First-principles data

Task: estimate the r²SCAN result for Y-substituted In$_2$O$_3$ (Ia-3, 3.12% of In atoms replaced, dopant density 9.5×10²⁰ cm⁻³) (periodic array of neutral dopants, site beside 6 O, at the undoped r2SCAN lattice, site symmetry 2) (remark: not checked against measurements; another form is close in energy, and other methods may prefer it).
Answer: fractional lattice constant change divided by dopant number density 1.57 Å³ and computed lattice-strain component of ΔE$_g$ upon doping -0.026 eV